Simulation summary

- CaFeSn2O6 (P4_2/nmc): r²SCAN+U nearest-neighbour bond length d(Sn–O) 2.04 Å, nearest-neighbour bond length d(Fe–O) 2.05 Å, nearest-neighbour bond length d(Ca–O) 2.35 Å
- Ni2Pt3Cu (P4/mmm): DFT-r2SCAN nearest-neighbour bond length d(Ni–Pt) 2.60 Å, nearest-neighbour bond length d(Pt–Cu) 2.65 Å
- PuScSn6 (P4/mmm): DFT-r2SCAN Pu-site μ_spin magnitude (incl. SOC) 5.03 μ_B
- C12H8FeN2 (P2_1/m): r²SCAN+rVV10 nearest-neighbour bond length d(H–C) 1.08 Å, nearest-neighbour bond length d(N–C) 1.16 Å, smallest carbon–carbon separation d_min 1.41 Å, nearest-neighbour bond length d(Fe–C) 2.01 Å
- Sr3YbMn2O8 (Amm2): r²SCAN+U average Bader volume per Sr atom 15.6 Å^3, average Bader volume per Yb atom 13.8 Å^3, average Bader volume per Mn atom 6.7 Å^3, average Bader volume per O atom 12.9 Å^3
- Sc6PtAs2 (P-62m): DFT-r2SCAN λ at the reflectance dip 450 nm, reflectance at the local minimum of the reflection spectrum 34 %
- C7H19IN2 (P2_1): r²SCAN+rVV10 shifted to the HSE06 gap direct optical absorption onset E_onset at 1 μm⁻¹ 5.90 eV, calculated absorption onset relative to the band gap 0.03 eV, direct optical absorption onset E_onset at 10 μm⁻¹ 5.98 eV, direct-transition absorption coefficient α(589 nm) 0.00 per μm, ideal solar cell efficiency for a 0.5 μm thick absorber with direct absorption only 0.0 %
- YAu2Cd (Fm-3m): DFT-r2SCAN nearest-neighbour bond length d(Au–Cd) 3.00 Å, nearest-neighbour bond length d(Y–Au) 3.00 Å
- double perovskite Ba2CaIrO6: DFT-r2SCAN barium electric field gradient (V_zz) 0.43 ×10²¹ V/m², quadrupole asymmetry parameter for barium 0.00, size of the Ba NMR quadrupolar coupling C_Q 2.47 MHz, highest zero-field quadrupole resonance frequency of the Ba nuclei 1.23 MHz, calcium electric field gradient (V_zz) 0.00 ×10²¹ V/m², oxygen electric field gradient (V_zz) 6.55 ×10²¹ V/m²
- K3Bi2TiTe6 (C2/m): r²SCAN+rVV10 VB effective density of states at 300 K 3.8e+19 per cm³, valence-band separation E_v1 − E_v2 within the VBM spin channel 0.86 eV, energy distance to the opposite-spin VBM 0.84 eV
- MnPd3Pt3 (R-3): DFT-r2SCAN volume scaling exponent of the magnetic moment 0.36, inverse volume compressibility 204 GPa
- Ba2GeTe5 (Pnma): r²SCAN+rVV10 Fermi-level density of states g(E_F) in the presence of SOC 0.15 per eV per atom
- Li4ZrRuO6 (C2): DFT-HSE06 calculated direct gap E_g^dir 1.78 eV
- TaCoRu (P63/mmc): DFT-r2SCAN Re ε_r at 633 nm wavelength 13, imaginary relative permittivity (2nk) at 633 nm 31
- CaRhZn11 (C2/m): DFT-r2SCAN mean atoms-in-molecules (AIM) charge on Ca 1.38 e, mean atoms-in-molecules (AIM) charge on Rh -0.91 e, mean atoms-in-molecules (AIM) charge on Zn -0.04 e
- NaSr3RhO6 (R-3c): DFT-HSE06 calculated band-gap energy 1.2 eV
- CsRbSnS3 (C2/m): r²SCAN+rVV10 b-axis hole mass m_h,b 1.2 m0, hole effective mass at 2° from the c* axis 4.9 m0, hole effective mass at 2° from the a axis 12 m0
- ScNbNi4Al2 (P4/mmm): DFT-r2SCAN modulus of rigidity 62.7 GPa, modulus of elasticity 167 GPa, Poisson's ratio (μ) 0.33, density ρ 6.60 g/cm^3, inverse volume compressibility 163 GPa, universal anisotropy 0.41
- Ir8Cu (I4/mmm): DFT-r2SCAN free-carrier plasma energy without interband screening 4.81 eV, smallest principal value of unscreened ħω_p 4.69 eV, LSPR quality factor −ε′/ε″ (λ = 633 nm) 0.64, solar absorptance α_s (opaque) 22 %, light transmittance τ_v of a 10 nm layer 10 %, width of the photon-energy range with hyperbolic dispersion 0.00 eV
- cadmium(II) telluride (Pbca): r²SCAN+rVV10 calculated min. direct gap (incl. SOC) 1.09 eV [experimental value: CdTe (F-43m): band gap 1.45 eV (298 K)]
- HgAtF (P-1): r²SCAN+rVV10 average Bader volume per Hg atom 24.3 Å^3, average Bader volume per At atom 48.0 Å^3, average Bader volume per F atom 15.1 Å^3
- CaRh2Zn3 (P6/mmm): DFT-r2SCAN average volume per atom 17 Å³/atom
- BaCaTe2 (I4_1/amd): r²SCAN+rVV10 E above hull 57 meV/atom, crystal binding energy relative to isolated atoms 4.33 eV per atom, density ρ 4.74 g/cm^3, formation energy per atom including spin-orbit coupling -1.956 eV per atom
- RbCu2SnF8 (P-1): DFT-r2SCAN Fermi-level density of states g(E_F) in the presence of SOC 0.28 per eV per atom